1. amorphous indium gallium zinc oxide with an atomic ratio of In:Ga:Zn = 3:1:1, In atom (bonded to 5 O; 3.59 Å from the defect) at an O vacancy holding one H (charge -1; as H on metal; the missing O was bonded to 2 In and 2 Zn; nearest metals Zn at 1.7 Å, In at 1.9 Å, Zn at 2.2 Å, In at 2.4 Å and Zn at 3.3 Å): r2SCAN (remark: such values missed their lab check, which had only other elements; a learned potential made the glass; it may ionize in a larger cell; metals trap two of the electrons, and in HSE06 such forms are almost never as stable as charge +1) quadrupole coupling C_Q of ¹¹⁵In 138 MHz, field-gradient asymmetry η 0.53
2. a-InGaO (In:Ga = 2:1), In atom (bonded to 6 O; 3.22 Å from the defect) at an O vacancy (charge +2; the missing O was bonded to 2 In and 1 Ga; nearest metals Ga at 1.9 Å, In at 2.5 Å, In at 2.8 Å, In at 3.2 Å and In at 3.6 Å): HSE06 on r2SCAN geometries (remark: such values missed their lab check, which had only other elements; a learned potential made the glass; includes a lasting rearrangement of the glass) quadrupole coupling C_Q of ¹¹⁵In 176 MHz
3. amorphous indium gallium zinc oxide with an atomic ratio of In:Ga:Zn = 2:1:3, In atom (bonded to 6 O at 2.12 to 2.32 Å), defect-free, melt-quenched sample 7: HSE06 on r2SCAN geometries (remark: such values missed their lab check, which had only other elements; a learned potential made the glass) quadrupole coupling C_Q of ¹¹⁵In 87 MHz
4. a-InGaZnO4 at a low density of 4.75 g/cm³, In atom (bonded to 5 O; 3.82 Å from the defect) at an O vacancy holding two H (charge 0; as two H on metals; the missing O was bonded to 1 In and 3 Zn; nearest metals Zn at 1.8 Å, In at 1.9 Å, Zn at 2.0 Å, Zn at 3.2 Å and Zn at 3.2 Å): HSE06 on r2SCAN geometries (remark: such values missed their lab check, which had only other elements; a learned potential made the glass; includes a lasting rearrangement of the glass; the sign means little, as η is near 1) quadrupole coupling C_Q of ¹¹⁵In 74 MHz
5. a-InGaO (In:Ga = 1:2), In atom (neighbours O at 2.06, 2.12, 2.14, 2.21 and 2.29 Å; nearest metal In at 3.12 Å; 2.2 Å from the defect) at an O vacancy (charge +2; the missing O was bonded to 2 In and 1 Ga; nearest metals In at 2.2 Å, In at 2.3 Å, Ga at 2.8 Å, Ga at 3.3 Å and Ga at 3.5 Å): r2SCAN (remark: such values missed their lab check, which had only other elements; a learned potential made the glass; includes a lasting rearrangement of the glass) quadrupole coupling C_Q of ¹¹⁵In 163 MHz, field-gradient asymmetry η 0.38
6. a-InGaO (In:Ga = 3:1), In atom (bonded to 5 O; to 6 O without the defect; 2.47 Å from the defect) at an O vacancy holding one H (charge +1; as H on metal; the missing O was bonded to 3 In and 1 Ga; nearest metals In at 2.1 Å, Ga at 2.2 Å, In at 2.2 Å, In at 2.5 Å and In at 3.4 Å): r2SCAN (remark: such values missed their lab check, which had only other elements; a learned potential made the glass) quadrupole coupling C_Q of ¹¹⁵In -247 MHz, field-gradient asymmetry η 0.74
7. amorphous indium gallium zinc oxide with an atomic ratio of In:Ga:Zn = 4:1:1, In atom (bonded to 5 O; to 4 O without the defect; 2.70 Å from the defect) at an O vacancy holding two H (charge +2; as one H on metal and a hydroxyl; the missing O was bonded to 4 In; nearest metals In at 2.1 Å, In at 2.3 Å, In at 2.5 Å, In at 2.6 Å and Ga at 3.3 Å): HSE06 on r2SCAN geometries (remark: such values missed their lab check, which had only other elements; a learned potential made the glass; the sign means little, as η is near 1) quadrupole coupling C_Q of ¹¹⁵In 292 MHz